Calculated properties

Formula, Space group, Case, Method, Remark, Result
GaSc3N4, R-3m, -, DFT (PBEsol), -, mean atomic volume 10.7 Å^3/atom
trigonal Ba₂MgS₃, "P3̄m1, #164", -, PET-OMat-S (machine-learned potential), -, G_VRH 19.40 GPa; Young's modulus (Voigt–Reuss–Hill average) 51.28 GPa; elastic modulus C11 65.05 GPa; elastic modulus C12 42.76 GPa; elastic modulus C13 32.49 GPa; elastic modulus C33 87.27 GPa
As2OS2, Cmc21, -, rVV10, -, lowest q = 0 optical phonon frequency ν_opt (minus sign if imaginary) 50.09 cm-1
Hf2TiS6, P-3m1, +1% biaxial strain in the (0001) plane, HSE06+D3, -, mean atomic volume 22.0 Å^3/atom
rhombohedral FrInSe₂, "R3̄m, #166", -, HSE06 hybrid DFT, -, CBM effective mass 0.14 m0
monoclinic Ba₂LaZrO₆, "C2/m, #12", at p = 4 GPa, r2SCAN meta-GGA, without LO-TO splitting, highest phonon wavenumber at q = 0 (without LO–TO splitting) 705 cm-1
tetragonal BaCa₄Cd, "P4/mmm, #123", -3% equibiaxial strain in (001), DFT (PBEsol), without LO-TO splitting, highest phonon wavenumber at q = 0 (without LO–TO splitting) 165 cm-1
tetragonal Al₅P₄Sb, "I4̄, #82", -4.5% equibiaxial strain in (001), DFT (PBEsol), -, mean atomic volume 20.9 Å^3/atom
K3Mg2F7, I4/mmm, -, r2SCAN meta-GGA, -, CBM effective mass 0.61 m0
hexagonal Ca₂PtAuP₂, "P6̄m2, #187", +1.5% equibiaxial strain in (001), DFT (PBEsol), -, mean atomic volume 20.3 Å^3/atom
Cs2La2ZnCdS6, Amm2, -, DFT-LDA, doubtful: it includes the strain energy of another functional's geometry, heat of formation -1.58 eV atom⁻¹
tetragonal VGe₂ (vanadium digermanide), "I4/mmm, #139", -, PBEsol+DMFT, -, largest long-lived d-shell local moment in the paramagnetic state 0.227 Bohr magnetons; largest instantaneous d-electron local moment 1.901 Bohr magnetons; quasiparticle mass enhancement 1.252
hexagonal MnSn, "P6/mmm, #191", -, HISS, -, density of electronic states g(E) within roughly 0.2 eV on either side of the Fermi level 0.325 states/eV per atom; spin polarisation of the electronic states near the Fermi level 4.87 %; max. atomic spin moment ms 4.400 Bohr magnetons
hexagonal W₂Ru₃Al₃, "P6̄m2, #187", keeping the W₂Ru₃Ir₃ lattice, DFT (PBEsol), -, computed E_gap 0.00 eV
MoCu3Zn2, P4/mmm, -, PET-OMat-S (machine-learned potential), -, G_VRH 44.27 GPa; Young's modulus (Voigt–Reuss–Hill average) 119.7 GPa; elastic modulus C11 207.3 GPa; elastic modulus C12 85.12 GPa; elastic modulus C13 123.0 GPa; elastic modulus C33 145.9 GPa
cubic LiScCu₄, "F4̄3m, #216", -, DFT-LDA, doubtful: it includes the strain energy of another functional's geometry, heat of formation -0.18 eV atom⁻¹